crystal	space group	method	remark	energy of formation [eV per atom]
RbKZrF$_6$	P312	PET-MAD-S 1.6 (machine-learned potential)	-	-3.67
Ca$_2$FeN$_2$	C2/m	vdW-DF	not the ground state; doubtful: it includes the strain energy of another functional's geometry	-0.96
WMoCrC$_3$	P$\bar{6}$	BLYP	doubtful: it includes the strain energy of another functional's geometry	-0.10
BaSnS$_3$	R$\bar{3}$c	SevenNet-0 (machine-learned potential)	-	-1.05
CdNbPd$_2$	P4/mmm	r²SCAN	-	-0.39
Tl2TeSeO6F2	Pm	DFT-LDA	doubtful: it includes the strain energy of another functional's geometry	-1.23
Cu$_4$TiSe$_4$	I$\bar{4}$2m	DFT-LDA	doubtful: it includes the strain energy of another functional's geometry	-0.47
TaZr2TiN4	Pmm2	r2SCAN+SOC	doubtful: it includes the strain energy of another functional's geometry	-1.69
Ba$_3$Mn$_2$O$_8$	R$\bar{3}$m	GGA-PBEsol	-	-2.39
Lu$_2$InF$_7$	Cmmm	r²SCAN	-	-3.84
Ni$_5$GeSn	P4/mmm	r²SCAN	-	-0.13
Nb2SeS3	Cm	rVV10	-	-1.08
Ru$_2$Ni$_2$GeSi	P4mm	LAK	doubtful: it includes the strain energy of another functional's geometry	-0.30
CaSnSeO$_6$	P312	GGA-PBEsol	-	-1.66
Nb$_2$Ti$_2$CN$_2$	Imm2	SG4	-	-1.20
Mg$_6$BeSe$_3$Te$_4$	R3m	PET-MAD-S 1.6 (machine-learned potential)	-	-1.12
Ag$_2$TiInO$_4$	C2/m	HSE	not the ground state	-1.53
HfSn$_2$S$_6$	P$\bar{3}$1m	DFT-LDA	doubtful: it includes the strain energy of another functional's geometry	-0.82
RbAlBr3Cl3	P1	DFT-LDA	doubtful: it includes the strain energy of another functional's geometry	-1.40
Fe$_2$Ni$_2$Tl	R$\bar{3}$m	DFT-LDA	doubtful: it includes the strain energy of another functional's geometry	0.29
CaOsO$_4$	I4$_1$/a	GGA-PBEsol	doubtful: two programs disagree under PBEsol	-1.70
Ti$_6$In$_2$O	P$\bar{3}$m1	HSE	-	-0.78
MgCdAl$_4$O$_8$	F$\bar{4}$3m	GGA-PBEsol	-	-2.80
NaGeP	P3m1	PET-MAD-S 1.6+D3(BJ) (machine-learned potential)	-	-0.37